Task: estimate the harmonic transition-state theory on optB88-vdW//rev-vdW-DF2 result for the reaction HI* → H* + I* on Ru(0001) precovered with 2.9 tmm per nm² (1.02 nm² cell, tmm: trimethylenemethane) (remark: the same calculation in rev-vdW-DF2 missed its lab check on clean surfaces' barriers; any barrier to entering the layer is left out).
Answer: log10 of the reaction probability per collision from the gas (300 °C, if the layer doesn't block it) -3.2

Task: estimate the harmonic transition-state theory on r2SCAN+rVV10//rev-vdW-DF2 result for HCHO* → HCO* + H* on Ir(111) precovered with 2.9 PF3/nm² (surface cell area 1.03 nm²) (remark: the same calculation in rev-vdW-DF2 missed its lab check on clean surfaces' barriers; any barrier to entering the layer is left out; the saddle is mainly another motion than the bond's breaking).
Answer: log10 of the reaction probability per collision from the gas (300 °C, if the layer doesn't block it) 0.0

Task: estimate the harmonic transition-state theory on RPBE//rev-vdW-DF2 result for the reaction Ru(Me-amd)2(CO)2* → Ru(Me-amd)2(CO)* + CO* on Al-terminated RuAl(100) precovered with 14.9 Al per nm² (1.61 nm² cell, Me-amd: N,N'-dimethylacetamidinate) (remark: the saddle has no imaginary mode on a rigid slab; the surface itself rearranges; the layer is metastable; an earlier saddle may be higher; may be too fast, as any rise to the separated fragments isn't counted).
Answer: log10 of the reaction probability per collision from the gas (300 °C) -29.6

Q: What does harmonic transition-state theory on optB88-vdW//rev-vdW-DF2 give for CH3CH(CH3)OH* dissociation to CH3C(CH3)OH* + H* on F/Rh(111) with 9.9 F atoms/nm² (surface cell area 1.01 nm²) (remark: the same calculation in rev-vdW-DF2 missed its lab check on clean surfaces' barriers; the barrier may be too high, as the path starts above the reactants' lowest state; any barrier to entering the layer is left out; only an estimate, as no saddle converged; may be too fast, as any rise to the separated fragments isn't counted)?
A: The log10 of the reaction probability per collision from the gas (300 °C, if the layer doesn't block it) is -0.5.